{"compound": "amorphous indium-gallium oxide (1:5 In:Ga)", "system": "Ga atom (bonded to 4 O; 3.11 Å from the defect) at interstitial H (charge +1; as a hydroxyl; nearest metals Ga at 2.5 Å, Ga at 2.6 Å, In at 2.8 Å, Ga at 2.8 Å and Ga at 2.8 Å)", "method": "r2SCAN", "remark": "not checked against measurements; a learned potential made the glass; includes a lasting rearrangement of the glass; without the cell's charged background, about 0.2 eV higher per unit of positive charge; with the core hole its sign may differ", "ΔE_B(Ga 1s, initial state) with respect to the pristine-film Ga average [eV]": 0.20, "defect-induced initial-state shift in the Ga 1s binding energy of the same atom [eV]": 0.17}